According to r²SCAN on HSE06 geometries, an oxygen–germanium defect pair (O_i–Ge_La) in hexagonal lanthanum(III) oxide (charge +2, spin 1/2, about C1 symmetry, nucleus: La with 7 O at 2.34 to 2.81 Å, 4.78 Å from the atom with the most spin) has a net unpaired spin inside the atomic Voronoi polyhedron of 0.002 electrons.

At the r²SCAN+rVV10 level, the etch step *AlF2 + *O + HF(g) + HF(g) → *AlF2-F + *O-H + HF(g) (HF splitting its H-F bond over AlF2 and O, with a second HF as the proton's relay) on amorphous Al2O3 with 7.2 F per nm² (at a site with one Al that starts bonded to F at 1.65, F at 1.72, O at 1.79 and O at 1.82 Å, 1.11 nm² cell) (remark: not checked against measurements; one patch of a glass that a learned potential made; one site of one small amorphous model; the surface is metastable, as it has a lower form) shows an E(slab with both reactants co-adsorbed) − E(slab) − ΣE(isolated molecules) of -1.98 eV, a ΔE (separated reactants → separated products) of -0.55 eV and a ΔE_rxn from isolated reactants to adsorbed products (before desorption) of -1.38 eV.

At the DD-r²SCAN level, a tin–nitrogen defect pair (Sn_Ga–N_O) in InGaZnO4 (IGZO) [#10] (with its cations ordered, on the O site with 2 Ga + 2 Zn neighbours at a mean 2.03 Å, net spin 1 μB at charge +3 and 0 μB at charge +2) (remark: one charge is never the lowest (negative U); the pair isn't bound at some charges; such barriers missed their lab check, and real ones can be far lower) shows a classical electron-capture energy barrier from the crossing of the configuration-coordinate curves, initial charge +3 of 0.33 eV, a Marcus barrier for electron capture in charge state +3 of 0.39 eV, a classical h⁺ capture barrier (CCD curve crossing, q_initial = +2) of 0.00 eV and a Marcus barrier for hole capture in charge state +2 of 0.01 eV.

According to optB88-vdW//rev-vdW-DF2, TiCl4/Al-terminated Al3Ti(110) with an Cl precoverage of 10.0 nm⁻² (1.4 nm² cell) (remark: the same calculation in rev-vdW-DF2 missed its lab check on clean surfaces; the surface itself rearranges; an adsorbed state may be short-lived; the layer has a lower arrangement that the search missed; may include a further rebuilding of the surface; it binds differently on the clean surface) has a ΔE_ads relative to the clean surface (positive = weaker adsorption) of 1.82 eV.